DFT results

According to r²SCAN, In at the Σ5 (310)[001] symmetric tilt grain boundary in fcc Ir (one solute atom per 0.94 nm²) (remark: not checked against measurements) has a segregation energy to the free surface, referenced to a substitutional solute in bulk Ir, without solute migration to another surface site after cleavage (negative favours segregation) of -2.10 eV.

According to r²SCAN, indium at the coincidence-lattice interface of iridium (111) with the titanium-terminated (111) face of TiN (area per solute 1.02 nm², supercell with 16:13 surface cells, rotation angle 13.9°, in-plane strains in TiN of 0.8% and 0.8%) (remark: not checked against measurements; an idealized interface, with no sites tried inside the TiN; the conductor would break within itself first) has a solute segregation energy to the free Ir fracture surface relative to a substitutional site in bulk Ir (negative if bound) of -2.21 eV.

At the r²SCAN level, Zn at the coherent interface of Ir(111) with Ru(0001) (one solute atom per 0.77 nm², matched at 1:1 surface cells, rotated by 0°, Ru strained by 0.5% and 0.5%) (remark: not checked against measurements; an idealized interface, with no sites tried inside the Ru; the conductor would break within itself first) shows a solute segregation energy to the free Ir fracture surface relative to a substitutional site in bulk Ir (negative if bound) of -0.63 eV.

At the r²SCAN level, interfacial W in the Ir(111)/N-TaN(0001) coincidence interface (N-terminated TaN, WC structure type) (area per solute 1.02 nm², supercell with 16:13 surface cells, rotation angle 13.9°, in-plane strains in TaN of 2.7% and 2.7%) (remark: not checked against measurements; an idealized interface, with no sites tried inside the TaN; the fracture surfaces are metastable) shows a solute segregation energy to the free Ir fracture surface relative to a substitutional site in bulk Ir (negative if bound) of -0.35 eV.